[ωB97X-D3(BJ)] oxidative-addition intermediate for MoI4(g) + N2H4(g) → Mo(NH2)2I4(g), triplet, with both the old and the new bonds: interatomic distance for the N–N bond that undergoes cleavage = 1.43 angstrom, Mayer bond order of the N-N bond cleaved in the reaction = 1.01, Mo-N bond distance (bond that forms during the reaction) = 2.15 angstrom, Mo-N MBO (bond formed on reaction) = 0.49
[ωB97X-D3(BJ)] the reactant complex of the gas-phase oxidative addition MoCp2 + N2H4 → Mo(NH2)2Cp2, triplet: interatomic distance for the N–N bond that undergoes cleavage = 1.43 angstrom, Mayer bond order of the N-N bond cleaved in the reaction = 1.10, r(Mo–N) for the shorter of the bonds formed in the reaction = 3.92 angstrom, Mayer bond order of the shorter Mo-N bond formed in the reaction = 0.00, Mo···N separation for the longer bond made in the reaction = 3.94 angstrom, Mo-N Mayer index, longer of the reaction's new bonds = 0.00